DFT results

fluorinated monoclinic HfO2(-111), with 18.3 F per nm², O atom (bonded to C, and to Hf of the surface) of intact adsorbed Mo(CO)6, coverage 0.76 per nm² by r2SCAN on r2SCAN+rVV10 geometries (remark: the surface is metastable, as it has a lower form; a bond of the surface opens) => Q_Bader of O (ground state) -1.22 e, Bader charge on O in the core-hole state, including the charge of the hole -0.75 e, core-hole-induced increase in the adsorbate's Bader electron count (overestimates CT) 0.08
hydroxylated α-cristobalite SiO2(101) (single silanols, 4.9 OH/nm²), surface O atom (bonded to Si, and to Hf of the adsorbate; 0.4 Å below the adsorbate-free surface's top heavy atom) beside the adsorbed product of the step Hf-O-H* + HfCl4 → Hf-O-HfCl3* + HCl (earlier: HfCl4 binds at O-H and loses Cl as HCl, then H2O replaces the grafted group's Cl with OH, releasing HCl (three times)), at a coverage of 0.61/nm² by r2SCAN on r2SCAN+rVV10 geometries (remark: the product may have lower forms) => Q_Bader of O (ground state) -1.44 e, Bader charge on O in the core-hole state, including the charge of the hole -0.82 e
alpha-Al2O3, (Ge_Al + Si_Al) complex, charge 0, atom: O with 1 Si at 1.82 Å, 2 Al at 1.84 to 1.89 Å and 1 Ge at 2.37 Å, 1.8 Å from the defect by r²SCAN => QTAIM atomic charge of O in the ground state -1.63 e, change in O Bader charge relative to the perfect crystal 0.05 e